* IO2PdRb5 (space group #123): r2SCAN+rVV10 average electron effective mass 1.20 mₑ
* rubidium silver thorium selenide RbAgThSe3 (space group #63): r2SCAN+rVV10 average electron effective mass 1.10 mₑ
* C9H6F3NOS (space group #4): r2SCAN+rVV10 average electron effective mass 4.70 mₑ
* francium manganese fluoride Fr4Mn3F10 (space group #139): r2SCAN+U average electron effective mass 0.40 mₑ
* strontium copper cobalt fluoride SrCuCo2F8 (space group #65): r2SCAN+U average electron effective mass 20.00 mₑ
* Sr3ZnCoO6 (space group P-1): r2SCAN+U average electron effective mass 15.00 mₑ
* SnNb2O6 (space group C2/c): DFT-r2SCAN average electron effective mass 2.40 mₑ
* Ag2Cr2PS6 (space group C2/m): DFT-r2SCAN average electron effective mass 6.70 mₑ
* C12H6O2S2 (space group #14): r2SCAN+rVV10 average electron effective mass 11.00 mₑ
* Ni3O16Te3Ti2 (space group #8): r2SCAN+U average electron effective mass 0.76 mₑ
* C5H10BrN3O (space group #2): r2SCAN+rVV10 average electron effective mass 2.50 mₑ
* TlGaGeF6 (space group C2): DFT-r2SCAN average electron effective mass 2.40 mₑ
* silver mercury tin sulfide Ag2HgSnS4 (space group #121): r2SCAN+rVV10 average electron effective mass 0.09 mₑ
* barium rhodium tungsten oxide Ba3Rh2WO9 (space group #194): DFT-r2SCAN average electron effective mass 2.20 mₑ
* HI2Pu (space group #160): r2SCAN+rVV10 average electron effective mass 9.80 mₑ
* francium potassium bromide FrKBr2 (space group #166): r2SCAN+rVV10 average electron effective mass 0.37 mₑ